Calculated properties

Crystal, Symmetry, Case, Method, Result
RuSi (ruthenium silicide), P21/c, -, DFT (r2SCAN), volume 13 Å³/atom
PoSe2, R-3m, -, DFT (LDA), energy of formation -0.1 eV/atom
Ir2Ni2Cu2AlGa5, I4mm, at 16 GPa, DFT (r2SCAN), lattice constant a 4.132 Å; lattice constant c 16.91 Å; density 11.56 g/cm³; mean distance to the nearest neighbour 2.477 Å; shortest distance from Ni to its first shell of neighbours 2.438 Å; longest distance from Ni to its first shell of neighbours 2.922 Å
Ni2AuIn intermetallic, P4/mmm, -, LAK, density of states within about 0.2 eV of the Fermi level 0.298 states/eV per atom; mean Fermi velocity 4.130 10⁵ m/s